First-principles data

Calculations on Pt2SnS6 (P-3m1) with PET-OMat-S+D3(BJ) (machine-learned potential) yield a wavenumber of the lowest-lying optical phonon at the Brillouin zone centre (negative if imaginary) of 34.21 cm-1.
With DFT (PBEsol), we obtain for PtSnTe4 (P2/m) (biaxially strained by -3% in the (010) plane) (remark: doubtful) a DOS near EF (about ±0.2 eV) of 0.413 states/eV per atom.